Calculated properties

Q: What does PET-MAD-S 1.6 (machine-learned potential) give for Sn3Cu2Au in No. 164?
A: The formation energy from the elements is -0.04 eV atom⁻¹.

Task: estimate the r²SCAN result for Cu2CoIrS4 in Pm.
Answer: formation energy from the elements -0.39 eV atom⁻¹

Task: estimate the GGA-PBEsol result for TaZr7C4N4 in No. 6.
Answer: formation energy from the elements -1.27 eV atom⁻¹

Q: What does DFT-LDA give for PtSn2NbSe8 in No. 10 (remark: doubtful: it includes the strain energy of another functional's geometry)?
A: The formation energy from the elements is -0.41 eV atom⁻¹.

Q: What does DFT-LDA give for Hg2CdPbSe4 in No. 121 (remark: doubtful: it includes the strain energy of another functional's geometry)?
A: The formation energy from the elements is -0.25 eV atom⁻¹.

Task: estimate the AM05 result for Al2GaRhSc3Ge2 in No. 38 (remark: doubtful: it includes the strain energy of another functional's geometry).
Answer: formation energy from the elements -0.86 eV atom⁻¹

Q: What does SevenNet-l3i5 (machine-learned potential) give for InNi2Cu in No. 63?
A: The formation energy from the elements is -0.08 eV atom⁻¹.

Q: What does MACE-MPA-0 (machine-learned potential) give for Ga6PdPtBa2 in No. 166?
A: The formation energy from the elements is -0.55 eV atom⁻¹.

Q: What does GGA-PBEsol give for Zn2Cd3Te4Se in No. 8?
A: The formation energy from the elements is -0.41 eV atom⁻¹.

Task: estimate the optB88-vdW result for ZrHf2SSe3Te2 in No. 8 (remark: doubtful: it includes the strain energy of another functional's geometry).
Answer: formation energy from the elements -1.34 eV atom⁻¹

Task: estimate the PBEsol+D3(BJ) result for Hg3CdSe2S2 in No. 35 (remark: doubtful: it includes the strain energy of another functional's geometry).
Answer: formation energy from the elements -0.31 eV atom⁻¹

Task: estimate the GGA-PBEsol result for SnZr2 in No. 62.
Answer: formation energy from the elements -0.56 eV atom⁻¹